formula & case & theory & result \\
\hline
gaseous HONO & name: nitrous acid & ωB97X-D3(BJ) & Hirshfeld charge on the OH group 0.04 e; Hirshfeld charge on the N atom 0.10 e; Hirshfeld charge on the O atom that bears no H -0.13 e \\
gaseous phenol⁺ & doublet, cation of: phenol & ωB97X-D3(BJ) & Hirshfeld charge on the OH group 0.19 e; Hirshfeld charge on the C atom that bears no H 0.18 e; least positive Hirshfeld charge on one CH group 0.09 e; most positive Hirshfeld charge on one CH group 0.18 e; Hirshfeld spin population on the OH group 0.19; Hirshfeld spin population on the C atom that bears no H 0.20 \\